First-principles data

breaking of the boron–oxygen bond of B(OH)F–OSi(OH)3, a molecular model of borosilicate glass, by the F⁻ anion in water, 3 further explicit waters, etchant at 1 mol/L, associative path
functional: DLPNO-CCSD(T)/CBS//B3LYP-D4 plus ωB97M-V/SMD solvation
remark: this method missed its lab check; rough, as its top isn't a saddle
largest free energy barrier at 25 °C measured from the reactants or any preceding minimum: 97.8 kJ/mol
common logarithm of the transition-state theory (TST) rate per bond per second in 1 molar etchant at 25 °C: -4.3